Computed values

When CuGaSnSeS₃ (No. 1) is calculated with HSE06 hybrid DFT, the calculated band gap is 2.0 eV.
When NbP (P63/mmc) is calculated with r2SCAN meta-GGA, the energy of formation is -0.7 eV/atom.
When the barium mercury platinum oxide Ba₁₆HgPt₇O₂₄ (No. 10) (spin-unpolarized) is calculated with HSE06 hybrid DFT, the density is 8.09 g/cm³.
We ran r2SCAN meta-GGA on the (001) face of strontium silver oxide Sr₂AgO₃ (No. 71) and found that its work function is 2.6 eV.
We ran r2SCAN meta-GGA on the (120) face of NaAg₂Mg₂Ga₃S₈ (No. 3) and found that its surface energy is 0.5 J/m2.
When the yttrium zinc phosphide YZn₃P₃ (No. 194) is calculated with r2SCAN meta-GGA, the energy of formation is -0.7 eV/atom.
When VTc2As (Fm-3m) is calculated with r²SCAN+rVV10, the calculated band gap is 0.0 eV.
We ran the study of adsorption in HSE06 (starting from r²SCAN's structures) on the (100) face of GeSi₃ (No. 122) and found that its adsorption energy of O by HSE06 is -1.33 eV, its adsorption energy of S by HSE06 is -1.37 eV and its adsorption energy of O less that of S by HSE06 is 0.04 eV.
We ran r2SCAN meta-GGA on Hf3ZrAsN4Te (P3m1) and found that its density is 9.27 g/cm³, its energy above competing phases is 23 meV/atom, its cohesive energy is 6.51 eV/atom and its states at Fermi level is 0.15 per eV per atom.
When a neutral Al-site vacancy (V(Al)) in niobium aluminum carbide Nb₃Al₂C (No. 213) (Al-rich chemical potentials) is calculated with r2SCAN meta-GGA, the defect formation energy is 2.9 eV.
We ran r2SCAN meta-GGA on AgCu4ZnO8 (I-4m2) and found that its shear modulus is 49 GPa and its Young's modulus is 134 GPa.
We ran r2SCAN meta-GGA on the (331) face of intermetallic CoCuAl₂ (No. 225) and found that its surface energy is 1.7 J/m2.